{"compound": "BaSrGa2Si2", "space_group": "Pmm2", "method": "LDA", "remark": "doubtful: it includes the strain energy of another functional's geometry", "energy of mixing from SrGaSi and BaGaSi in the P-6m2 structure [meV/atom]": 8.174}
{"compound": "Ba3SrGa4Si4", "space_group": "P-6m2", "method": "WC", "remark": "doubtful: it includes the strain energy of another functional's geometry", "energy of mixing from SrGaSi and BaGaSi in the P-6m2 structure [meV/atom]": 4.598}